First-principles data

When HfBi₂CaO₆ [R3] (-3.6% equibiaxial strain in (0001), other strain components zero) is calculated with HSE06, the mean distance to the nearest neighbour is 2.135 Å, the shortest distance from Bi to its first shell of neighbours is 2.251 Å and the longest distance from Bi to its first shell of neighbours is 2.485 Å. We ran PBEsol on V4Ge3Sn [R3m] (remark: without LO-TO splitting) and found that its highest zone-center phonon is 303 cm-1. When InSr₂Si [Amm2] is calculated with HSE06, the bulk modulus is 37 GPa. We ran BLYP on B₃N₂P [Imm2] (under biaxial strain of +1.2% in the (100) plane) and found that its calculated smallest direct gap is 1.249 eV. When Cr2Pt4NiPd [I4/mmm] is calculated with SevenNet-l3i5 (machine-learned potential), the transverse speed of sound in a polycrystal is 2.401 km/s and the elastic Debye temperature is 329.3 K. We ran optB88-vdW on VTiO₃ [R3c] (remark: not the ground state) and found that its magnetic moment is 0.5 μB/atom. When AlGa₅N₄As₂ [P3m1] (using the Ga₅AlN₄P₂ cell parameters) is calculated with BEEF-vdW, the calculated band gap is 0.0 eV. When CoSi2 [I4/mcm] (at 3 GPa) is calculated with HSE06, the density of states within about 0.2 eV of the Fermi level is 0.236 states/eV per atom. When MoHfTaC3 [Imm2] is calculated with MS-B86bl, the density of states within about 0.2 eV of the Fermi level is 0.375 states/eV per atom. When Sr2In2O5 [I-42m] is calculated with MACE-MPA-0 (machine-learned potential), the formation energy is -2.2 eV/atom. When CaSr₃S₄ [Cmmm] is calculated with MS0, the volume is 27 Å³/atom. We ran r2SCAN on La2FeZnO6 [R-3] and found that its density of states within about 0.2 eV of the Fermi level is 0.144 states/eV per atom, its spin polarisation near the Fermi level is 100 % and its largest spin moment on one atom is 3.443 μB. We ran AFQMC on LiZnPO4 [I-4] and found that its cohesive energy is 4.863 eV/atom. We ran PBEsol on Co₃TiB [Pm3̄m] (using the ZrCo₃B cell parameters) (remark: without LO-TO splitting) and found that its highest zone-center phonon is 681 cm-1. We ran PBEsol on Hg4CdSeTe4 [R3m] (+2.4% shear strain between [11-20] and [0001]) and found that its energy relative to the unstrained cell is 0.698 meV/atom and its shear stress is 0.281 GPa. When SnCaK₄Se₂Te₂ [Pm] is calculated with r2SCAN+rVV10+SOC, the formation energy is -1.2 eV/atom. We ran PBEsol on In₂Mg₂Br₅Cl [I4/mmm] (remark: doubtful) and found that its electron effective mass is 0.33 m_e. When K₂RbCsSe₂ [P4mm] is calculated with PBEsol, the volume is 37 Å³/atom. When ZnTi₂Mg [P4mm] is calculated with PBEsol, the bulk modulus is 81 GPa. We ran r2SCAN on Bi₆La₃SbAs₂ [C2/m] (under biaxial strain of -1% in the (010) plane) and found that its density of states within about 0.4 eV of the Fermi level is 0.532 states/eV per atom, its energy relative to the unstrained cell is 2.090 meV/atom and its mean in-plane stress, positive in tension is -1.161 GPa. We ran LDA on RhAu₃ [Pm3̄m] and found that its Poisson's ratio (Hill average) is 0.427, its longitudinal speed of sound in a polycrystal is 3.728 km/s, its transverse speed of sound in a polycrystal is 1.329 km/s and its elastic Debye temperature is 178.9 K. When Rb₃CsBr₈ [Cm] is calculated with HSE06, the density is 3.213 g/cm³, the mean distance to the nearest neighbour is 2.948 Å, the lattice constant a is 19.61 Å, the lattice constant b is 6.592 Å, the lattice constant c is 9.139 Å and the β of the conventional cell is 115.9 °. We ran mBJ on LiGaSTe [Cc] (remark: doubtful) and found that its electron effective mass is 0.68 m_e. We ran r2SCAN on SnZrBa₂O₆ [Fm3̄m] (pressure: 3 GPa) and found that its lattice constant a is 8.282 Å, its density is 6.788 g/cm³, its mean distance to the nearest neighbour is 2.235 Å, its shortest distance from Sn to its first shell of neighbours is 2.058 Å, its longest distance from Sn to its first shell of neighbours is 2.058 Å and its change in volume is -1.756 %.